Simulation summary

Crystal & Symmetry & Functional & Result \\
\hline
FrK$_2$Sc(PO$_4$)$_2$ & P$\bar{3}$m1 & HSE06 & computed band-gap energy 6.2 eV \\
C$_7$H$_3$N$_3$O$_4$ & Pbcn & r²SCAN+rVV10 & b-axis hole effective mass 0.58 m_e; m$_h$* along c 1.0 m_e \\